Computed values

| Crystal | Symmetry | Case | Method | Remark | Result |
|---|---|---|---|---|---|
| intermetallic Ag2Cu5 (001) surface | I4/mmm, No. 139 | 11.9 Å film | vdW-DF2 | - | density of electronic states g(E) within roughly 0.2 eV on either side of the Fermi level 0.295 states/eV per atom |
| intermetallic Co2Cu5 (100) surface | C2/m, No. 12 | 4.1 Å film | hybrid DFT (HSE06) | doubtful: the cells may be in different spin or electronic states, so their differences needn't come from the stated change | density of electronic states g(E) within roughly 0.2 eV on either side of the Fermi level 0.250 states/eV per atom; degree of spin polarisation around E_F -10.23 %; maximum local spin moment 2.190 μB |
| Sc6SbSe5 (010) surface | C2/m, No. 12 | 17.4 Å film | hybrid DFT (HSE06) | - | density of electronic states g(E) within roughly 0.2 eV on either side of the Fermi level 0.389 states/eV per atom |
| cobalt nickel germanide CoNiGe | Pmc2_1, No. 26 | (110)-oriented surface, 10.0 Å film | HISS | - | density of electronic states g(E) within roughly 0.2 eV on either side of the Fermi level 0.244 states/eV per atom; degree of spin polarisation around E_F 6.92 %; maximum local spin moment 1.795 μB |
| zirconium palladium germanide ZrPdGe | P2_1/m, No. 11 | (010)-oriented surface, 5.9 Å film | r2SCAN+SOC | - | density of electronic states g(E) within roughly 0.2 eV on either side of the Fermi level 0.574 states/eV per atom |
| uranium trisilicide (USi3) | Pm-3m, No. 221 | - | LDA+SOC | - | density of electronic states g(E) within roughly 0.2 eV on either side of the Fermi level 0.920 states/eV per atom; avg. Fermi velocity v_F 3.533 10⁵ m/s |
| Y3AsS2 (100) surface | Immm, No. 71 | 7.9 Å film | hybrid DFT (HSE06) | - | density of electronic states g(E) within roughly 0.2 eV on either side of the Fermi level 0.368 states/eV per atom |
| ordered Zr0.5Ti0.5N | I4_1/amd, No. 141 | - | DFT (r2SCAN) | - | density of electronic states g(E) within roughly 0.2 eV on either side of the Fermi level 0.402 states/eV per atom |